Simulation summary

At the optB88-vdW//rev-vdW-DF2 level, the reaction HCOOH* → HCO* + OH* on Ru(0001) precovered with 1.3 dmpd per nm² (1.59 nm² cell, dmpd: 2,4-dimethylpentadienyl) (remark: the same calculation in rev-vdW-DF2 missed its lab check on clean surfaces' barriers; any barrier to entering the layer is left out) shows a transition-state level on the energy profile, with the gas-phase reactant as zero of -0.65 eV.

According to PBEsol, the (101)[010] symmetric tilt grain boundary in C11b MoSi2 (loaded normal to the GB at 0 K, lateral dimensions fixed, 30-site bicrystal, minimum width 3.2 Å, GB spacing 15 Å, 450 eV cutoff, strain relative to the clean bicrystal length, tension positive) has a σ<sub>nn</sub>(ε = 15.75%) of 39.0 GPa.